* orthorhombic WAlO4 (tungsten aluminum oxide) in Cmmm, Re on the W site, 1/4 substitution: AM05 net spin magnetic moment per cell 1.026 μB